| compound | space group | system | functional | remark | result |
|---|---|---|---|---|---|
| reaction Al(Me-amd)(CH3)2* → Al(CH3)2* + Me-amd* on Ru(0001) | - | Me-amd: N,N'-dimethylacetamidinate | rev-vdW-DF2 | this method missed its lab check; a bond is so stretched that an adsorbate may be little more than its pieces | intrinsic activation energy of the surface step, from the adsorbed reactant 0.40 eV |
| H2S on the unhydrogenated diamond(100) (2×1) surface with symmetric C–C dimers | - | coverage 0.99 per nm², intact | r2SCAN+rVV10 | a lower magnetic state wasn't used; at best metastable, as a reacted form is lower in r2SCAN+rVV10 | slab deformation energy 0.01 eV; adsorbate strain energy (distortion/interaction analysis) 0.00 eV; adsorbate-surface interaction energy E_int at the adsorbed geometry -0.31 eV; adsorption energy contribution from nonlocal vdW correlation -0.17 eV; ΔZPVE upon adsorption 0.03 eV; ω_max of the adsorbate (harmonic) 2691 cm⁻¹ |
| WCl5 on partially silylated alpha-cristobalite SiO2(101) with 2.4 OSiMe3 and 2.4 OH per nm² | - | coverage 0.61 per nm², intact | ωB97M-V//r2SCAN+rVV10 | not checked against measurements; distant slab atoms move, so it may depend on the cell's size; one of several forms of this termination | energy of adsorption, negative when adsorption is favorable -1.05 eV |
| Si3N4 | - | recoiling N atom, β-Si3N4 structure, off the threefold axes, bonded to 3 Si, 182-atom cell at 0 K, kicked about 3° off [-1010], 55° from pointing at a bonded neighbour, on a line that passes 0.5 Å from the N atom 4.1 Å ahead | r2SCAN molecular dynamics | - | highest kinetic energy reached by any atom except the primary knock-on atom after a recoil of 11.9 eV 0.7 eV; highest kinetic energy reached by any atom except the primary knock-on atom after a recoil of 14.3 eV 0.8 eV; highest kinetic energy reached by any atom except the primary knock-on atom after a recoil of 15.7 eV 0.8 eV; highest kinetic energy reached by any atom except the primary knock-on atom after a recoil of 17.2 eV 0.9 eV |
| GaInO4Zn | No. 10 | point defect Zn_Ga, Ga and Zn ordered in rows, charge -1 | r2SCAN meta-GGA | such values missed their lab check | oxygen 1s initial-state chemical shift in binding energy, referenced to the perfect lattice and averaged over the 3 atoms in the lower-valued of 2 distinct sets lying 2.0 Å from the centre of the defect -0.73 eV; initial-state O 1s core-level binding energy shift relative to the pristine crystal for an atom 2.0 Å from the defect center (higher value of 2 inequivalent site types at that distance) -0.59 eV; O 1s EB(defective) − EB(pristine) in the initial-state picture for an atom 2.3 Å from the defect centre -0.86 eV |
| amorphous mixed oxide of indium, gallium and zinc in the atomic proportions 2:1:1 | - | O atom (bonded to 1 In, 1 Ga and 2 Zn; 3.40 Å from the defect) at an O vacancy (charge 0; the missing O was bonded to 1 In, 1 Ga and 1 Zn; nearest metals Zn at 1.5 Å, Ga at 1.7 Å, In at 2.1 Å, Ga at 2.9 Å and Zn at 3.5 Å) | r2SCAN meta-GGA | not checked against measurements; a learned potential made the glass; with the core hole its sign may differ | initial-state O 1s binding energy relative to the average for oxygen in the defect-free film -0.32 eV; initial-state O 1s core-level binding energy shift relative to the same atom in the defect-free structure 0.02 eV |
| HfO4Zr | No. 7 | point defect H_i, net spin 1 μB at charge 0 and 0 μB at charge -1 | DD-r2SCAN | one charge is never the lowest (negative U); a lower electronic state was found; such values missed their lab check | Franck–Condon relaxation energy in charge state 0 after a vertical transition from charge state -1 2.08 eV; Franck–Condon relaxation energy in charge state -1 after a vertical transition from charge state 0 3.41 eV |
| gas-phase dissociative ionization e⁻ + Ge(O)Me2 → GeMe2⁺ + O + 2 e⁻ | - | - | B2GP-PLYP-D3(BJ)//ωB97X-D3(BJ) | not checked against measurements | thermodynamic energy threshold E_thr at 0 K 12.64 eV |
| gas-phase reaction Rh(allyl)(chd) → Rh(allyl) + chd | - | chd: 1,3-cyclohexadiene | a collision-limit estimate on PBE0-D3(BJ) | not checked against measurements | upper bound on log10(k∞/s⁻¹) at 200 °C -7.1; upper bound on log10(k∞/s⁻¹) at 300 °C -2.5; upper bound on log10(k∞/s⁻¹) at 400 °C 0.8 |
| LiO3Ta | No. 161 | LiNbO3-type structure, in compression along [10-10], other stresses relaxed | r2SCAN meta-GGA | - | elastic strain energy per atom under a compressive strain of 0.8% 0.5 meV per atom; elastic strain energy per atom under a compressive strain of 2% 3.2 meV per atom; elastic strain energy per atom under a compressive strain of 4% 12.5 meV per atom; elastic strain energy per atom under a compressive strain of 6% 28.6 meV per atom; elastic strain energy per atom under a compressive strain of 8% 51.7 meV per atom; elastic strain energy per atom under a compressive strain of 10% 82.4 meV per atom |
| H-terminated Si(100)-(2×1) (one H per dimer atom) | - | etch step (*Si)2(*SiH)SiF + HF(g) → (*Si)2SiF2 + *SiH2 (HF breaking the Si-Si dimer bond; doped with As; As in place of a subsurface Si, two bonds from the site), 1.18 nm² cell | r2SCAN+rVV10 | a state is metallic, and so sensitive to the k-mesh; for very heavy doping, and the dopant's effect is uncertain by about 0.1 eV | μ⊥(products adsorbed) − μ⊥(initial surface) per cell, positive toward the vacuum 0.01 e Å |
| Al | Fm-3m | in shear on (001) along [110], other stresses relaxed | r2SCAN meta-GGA | - | small-strain shear modulus 48 GPa |